hexagonal Y$_{3}$CuSnS$_{7}$ (yttrium copper tin sulfide) (P6$_{3}$, hexagonal) | r2SCAN+SOC (remark: doubtful: it includes the strain energy of another functional's geometry) | E$_{form}$ -1.69 eV atom⁻¹
SiSbTe3 (R-3) | rVV10 | E$_{form}$ -0.10 eV atom⁻¹
orthorhombic Ag$_{2}$B (silver boride) (Pnnm, orthorhombic) | PET-OMat-S (machine-learned potential) | E$_{form}$ 0.76 eV atom⁻¹
monoclinic ZnGe (zinc germanide) (Cm, monoclinic) | optPBE-vdW (remark: doubtful: it includes the strain energy of another functional's geometry) | E$_{form}$ 0.20 eV atom⁻¹